Compound	Case	Functional	Remark	Thermochemical threshold E_th(0 K) [eV]
dissociative attachment process e + OsO3F → O⁻ + OsO2F in the gas phase	-	CCSD(T)//ωB97X-D3(BJ)	not checked against measurements; some of this molecule's thresholds have a large triples correction	2.38
the gas-phase dissociative ionization e⁻ + SnEt2Cl → SnEtCl⁺ + C2H5 + 2 e⁻	-	B2GP-PLYP-D3(BJ)//ωB97X-D3(BJ)	not checked against measurements	9.26
dissociative electron capture by gaseous PbI4 to give PbI3⁻ and atomic iodine	-	r²SCAN-D4//ωB97X-D3(BJ)	not checked against measurements	-2.70
the gas-phase ion-pair formation e⁻ + S(O)H2 → S(O)H⁺ + H⁻ + e⁻	-	r²SCAN-D4//ωB97X-D3(BJ)	not checked against measurements	11.87
dissociative attachment process e + MoHF3 → H⁻ + MoF3 in the gas phase	-	CCSD(T)//ωB97X-D3(BJ)	not checked against measurements	1.71
the gas-phase ion-pair formation e⁻ + Mo(OEt) → Mo⁺ + OEt⁻ + e⁻	-	r²SCAN-D4//ωB97X-D3(BJ)	not checked against measurements	8.88
the gas-phase ion-pair formation e⁻ + FeCpCl → FeCl⁺ + Cp⁻ + e⁻	-	PBE0-D3(BJ)//ωB97X-D3(BJ)	not checked against measurements	9.96
gas-phase dissociative electron attachment e⁻ + Ru(acac)3 → Ru(acac)2 + acac⁻	acac: acetylacetonato	PBE0-D3(BJ)//ωB97X-D3(BJ)	not checked against measurements	0.43